Calculated properties

[r2SCAN meta-GGA] LuURh2 (space group Fm-3m, cubic): largest local moment = 2.13 μ_B, magnetic polarization J = 0.33 T, modulus of the electron spin polarization P(EF) = 52 %, energy by which FM order is favored over the best competing order = 12.5 meV per magnetic atom